Calculated properties

Pt₁₅NiSe₁₆ (Fmmm, No. 69) / r2SCAN / cell volume per atom 21.4 Å^3/atom
SnNiCu₂O₄ (P2/m, No. 10) / r2SCAN / cell volume per atom 12.1 Å^3/atom
GaZn₂Nb (P4/mmm, No. 123) / r2SCAN+rVV10 / cell volume per atom 14.8 Å^3/atom
NiZr₈Hf₂Sb₅ (I422, No. 97) / r2SCAN / cell volume per atom 21.4 Å^3/atom